Calculated properties

Task: estimate the transition-state theory on ωB97M-V//r2SCAN+rVV10 result for MoO2Cl2 adsorbed on a full inhibitor layer of benzoic acid (bound by PhCOOH + OH* → C7H5O2* + H2O; 3.4 per nm²), less one molecule per cell, on amorphous SiO2 with 4.1 OH/nm² (surface cell area 1.45 nm²) (remark: not checked against measurements; one patch of a glass that a learned potential made; the slab has a lower form; with estimated vibrations).
Answer: Arrhenius E_des for intact molecular desorption at 400 °C 0.94 eV

Task: estimate the transition-state theory on optB88-vdW//r2SCAN+rVV10 result for tricarbonyl(trimethylenemethane)ruthenium adsorbed on a full inhibitor layer of (dimethylamino)trimethylsilane (bound by SiMe3(NMe2) + H* → SiC3H9* + C2H7N; 2.8 per nm²), less one molecule per cell, on wurtzite CoO(0001) with 5.7 bridging OH per nm² (a model of cobalt's native oxide) (1.40 nm² cell) (remark: not checked against measurements; this method nearly closes the oxide's gap; with estimated vibrations).
Answer: Arrhenius E_des for intact molecular desorption at 250 °C 0.84 eV, lg(k_des/s⁻¹), molecular desorption, T = 150 °C 7.5, lg(k_des/s⁻¹), molecular desorption, T = 250 °C 9.4 and lg(k_des/s⁻¹), molecular desorption, T = 350 °C 10.7

Task: estimate the transition-state theory on r2SCAN+rVV10 result for bis(acetylacetonato)dioxomolybdenum adsorbed on a full inhibitor layer of aniline (bound by aniline → C6H6N* + ½ H2; 2.7 per nm²), less one molecule per cell, on clean (110) facet of W (surface cell area 1.48 nm²) (remark: not checked against measurements; with estimated vibrations).
Answer: Arrhenius E_des for intact molecular desorption at 250 °C 5.08 eV, log₁₀ of the Arrhenius prefactor for desorption of the intact molecule, in s⁻¹, at 250 °C 22.9, lg(k_des/s⁻¹), molecular desorption, T = 150 °C -37.6, lg(k_des/s⁻¹), molecular desorption, T = 250 °C -26.0 and lg(k_des/s⁻¹), molecular desorption, T = 350 °C -18.2

Q: What does transition-state theory on r2SCAN+rVV10 give for diethylzinc adsorbed on a full inhibitor layer of butanethiol (bound by BuSH + OH* → C4H9S* + H2O; 3.3 per nm²), less one molecule per cell, on amorphous HfO2 with 6.7 OH per nm² (1.19 nm² cell) (remark: not checked against measurements; one patch of a glass that a learned potential made; with estimated vibrations)?
A: The Arrhenius E_des for intact molecular desorption at 250 °C is 0.65 eV, the log₁₀ of the Arrhenius prefactor for desorption of the intact molecule, in s⁻¹, at 250 °C is 17.0, the lg(k_des/s⁻¹), molecular desorption, T = 150 °C is 9.2, the lg(k_des/s⁻¹), molecular desorption, T = 250 °C is 10.7 and the lg(k_des/s⁻¹), molecular desorption, T = 350 °C is 11.7.